Calculated properties

compound  space group  case  method  remark  result
amorphous InGaZnO4 with a surface OH density of 6.9 nm⁻²  -  surface O atom (bonded to Ga and In, and to Al of the adsorbate; 1.2 Å below the adsorbate-free surface's top heavy atom) beside the adsorbed product of the step O-AlEt2* + H2O → O-AlEt(OH)* + C2H6 (earlier: AlEt3 monomer binds at O-H and loses Et as C2H6), adsorption density 0.86 nm⁻²  r²SCAN on r²SCAN+rVV10 geometries  one small patch, and a learned potential made the glass; the surface is metastable, as it has a lower form; the product may have lower forms  ground-state QTAIM charge of O -1.40 e; net Bader charge of the core-ionized oxygen atom, core-hole charge included -0.83 e
α-cristobalite SiO2(101) slab with single (Q3) silanols at a coverage of 4.9 nm⁻²  -  surface O atom (bonded to H and Si, and to Sc of the adsorbate; 0.2 Å above the adsorbate-free surface's top heavy atom) beside intact adsorbed Sc(MeCp)3, adsorption density 0.61 nm⁻²  r²SCAN on r²SCAN+rVV10 geometries  partly dissociated, with a bond stretched by over 18%  ground-state QTAIM charge of O -1.52 e; net Bader charge of the core-ionized oxygen atom, core-hole charge included -1.06 e
hydroxylated hexagonal La2O3(0001) (10.0 OH/nm²)  -  O atom (in C2H3O2; bonded to C, and to 2 La of the surface; accepting an H bond from O) of the adsorbed product of the step OH* + AcOH → OAc* + H2O, adsorption density 0.83 nm⁻²  r²SCAN on r²SCAN+rVV10 geometries  one of several forms of this termination; the surface is metastable, as it has a lower form; the product may have lower forms; a little less sure, as it converged slowly  net Bader charge of the core-ionized oxygen atom, core-hole charge included -0.76 e; change in adsorbate Bader electron population from the ground state to the core-hole state (overestimates electron transfer) 0.16
monoclinic hafnia  P21/c  Sc_Hf–Cu_i complex, charge 0, atom: O with 1 Cu at 2.05 Å, 3 Hf at 2.18 to 2.28 Å and 1 Sc at 2.28 Å, 2.0 Å from the defect  r²SCAN  -  O Bader charge q (ground state) -1.35 e; change in O Bader charge relative to the perfect crystal 0.01 e
magnesium oxide  -  Al_Mg–V_O complex, charge state +1  r²SCAN  -  Bader charge on a single O atom at 3.8 Å from the defect centre -1.68 e; average partial charge from Bader analysis of 3 magnesium atoms 4.4 Å away from the defect center 1.67 e
monoclinic-phase HfO2(010) capacitor with Mo(110) electrodes and 5.6 excess O atoms per nm²  -  O atom (bonded to 2 Hf at 2.10 to 2.11 Å and 2 Mo at 2.12 to 2.18 Å; 2.6 Å from the defect's centre; 1.7 Å into the monoclinic HfO2(010) from the electrode's outer plane) at interstitial O (1.5 Å outside the electrode's outer plane) in a stack  r²SCAN  one small model of the interface  ground-state QTAIM charge of O -1.28 e; electron gain Δn at the core-hole site (bands within ~1 eV of EF) -0.02
additional O atom in a-VN  -  begun with parallel moments, in one cell, at the most stable site, with nearby atoms V 1.96, V 1.98, V 2.01, V 2.10 Å away  PBEsol  a most stable site has a host atom moved to another place, and a lower one may have been missed; a learned potential made the glass  partial charge on oxygen from Bader analysis -1.16 e; approximate V̄_O per atom 2.4 Å3; shift in the cell's net magnetic moment on O addition 0.00 Bohr magnetons; maximum host-atom displacement d_max (found for nitrogen) 1.78 Å
bare, unpassivated (110) In0.5Ga0.5As  -  O atom (bonded to O, and to As of the surface) of intact adsorbed O3, adsorption density 0.69 nm⁻²  r²SCAN on r²SCAN+rVV10 geometries  the alloy is an ordered stand-in; at best metastable, as a reacted form is lower  ground-state QTAIM charge of O -0.53 e
zircon-type ZrSiO4  -  P_Si–V_O complex, charge +1, atom: O with 1 P at 1.60 Å and 2 Zr at 2.28 Å, 1.6 Å from the defect  r²SCAN  -  O Bader charge q (ground state) -1.47 e; change in O Bader charge relative to the perfect crystal 0.01 e
hydroxylated (001) surface of monoclinic ZrO2 with 7.5 bridging OH groups per nm²  -  surface O atom (bonded to 2 Zr, and to Zr of the adsorbate; 0.7 Å below the adsorbate-free surface's top heavy atom; one of 2 alike) beside the adsorbed product of the step O-H* + Zr(NMe2)4 → O-Zr(NMe2)3* + HNMe2, adsorption density 0.93 nm⁻²  r²SCAN on r²SCAN+rVV10 geometries  the product may have lower forms  ground-state QTAIM charge of O -1.32 e; net Bader charge of the core-ionized oxygen atom, core-hole charge included -0.81 e; initial-state O 1s CLS range over like atoms (max − min) 0.29 eV
OH-covered β-Ga2O3(010) (terminal hydroxyl density 5.8 nm⁻², bridging hydroxyl density 5.8 nm⁻²)  -  surface O atom (bonded to 2 H and Ga; donating 2 H bonds to O; 0.1 Å below the adsorbate-free surface's top heavy atom) beside reacted MoF6 (split into F5MoO (with O from the slab, on Ga) and F (on Ga)), adsorption density 0.73 nm⁻²  r²SCAN on r²SCAN+rVV10 geometries  other products may be lower  ground-state QTAIM charge of O -1.38 e; net Bader charge of the core-ionized oxygen atom, core-hole charge included -0.82 e
tetragonal SrTiO3  I4/mcm  Au on Ti's site, charge -3, atom: O with 1 Ti at 1.86 Å, 1 Au at 1.98 Å and 2 Sr at 2.36 to 2.45 Å, 2.0 Å from the defect  r²SCAN  -  O Bader charge q (ground state) -1.15 e; change in O Bader charge relative to the perfect crystal 0.16 e